DFT results

When a neutral As-site vacancy in Al2AsSb (space group Pmc21) (64-atom supercell, referenced to the pure elements) is calculated with MACE-MPA-0 (machine-learned potential), the formation energy E_f is 3.14 eV.
When Pt3Ni4(11-20) surface (space group R3m) (6.6 Å thick film) is calculated with PET-OMat-S (machine-learned potential), the specific surface energy is 2.18 J/m^2.
When Rh-site Mn in RhIrAl4 (space group P4/mmm) (substitution level 1/4) is calculated with r²SCAN, the a is 4.269 Å, the length of lattice vector c is 5.532 Å, the average distance from the impurity site to the 10 nearest atoms is 2.572 Å and the relative change in volume per atom is 0.056 %.
We ran r²SCAN+D3(BJ) on the neutral Mo self-interstitial in NbMo2ReS8 (space group Pmm2) (24-atom supercell) (remark: doubtful: the cells may differ in a second way, such as a distortion that only some of them made, so their differences needn't come from the stated change) and found that its density of states N(E) averaged over approximately EF ± 0.4 eV is 0.310 states/eV per atom.
When Cd5S2SeTe2(010) surface (space group Cm) (6.5 Å thick film) is calculated with HSE06, the calculated minimum direct band gap is 2.345 eV.
We ran TPSS on InGa2BNP3 (space group P1) and found that its directionally averaged hole effective mass (harmonic mean) is 0.395 m_e.
When Mo-site Cd (4-fold site) in β′-MoO3 (substitution level 1/8) is calculated with DD-r²SCANH, the calculated gap between the highest occupied and lowest unoccupied levels is 1.298 eV, the net μ_spin per cell is 4 Bohr magnetons and the largest local spin magnetic moment μ_spin is 1.188 Bohr magnetons.
When vanadium-site Mn (site 3 of 3) in V3WAl2C2 (space group P3m1) (substitution level 1/12) is calculated with r²SCAN, the density of states N(E) averaged over approximately EF ± 0.4 eV is 0.532 states/eV per atom, the spin polarisation of the electronic states near the Fermi level is -1.95 % and the largest local spin magnetic moment μ_spin is 2.757 Bohr magnetons.